crystal	symmetry	case	functional	remark	axial ⁹¹Zr hyperfine coupling b (A∥ = a + 2b) [MHz]
m-zirconia	-	oxygen vacancy paired with substitutional niobium on the zirconium site (V_O–Nb_Zr), charge 0, spin 1/2, on the O site with 4 Zr at a mean 2.21 Å, about C1 symmetry, nucleus: Zr with 7 O at 2.05 to 2.28 Å, 3.41 Å from the atom with the most spin	HSE	hardly checked against measurements for such a metal; the isotropic part lacks core polarization	-0.41
ordered Hf₀.₅Zr₀.₅O₂	Pc	substitutional tungsten on the hafnium site (W_Hf), polar orthorhombic phase, Hf and Zr in alternate (001) planes, charge +1, spin 1/2, about C1 symmetry, nucleus: Zr with 7 O at 2.02 to 2.27 Å, 3.42 Å from the atom with the most spin	PBEsol on HSE06 geometries	hardly checked against measurements for such a metal; the isotropic part lacks core polarization	-0.89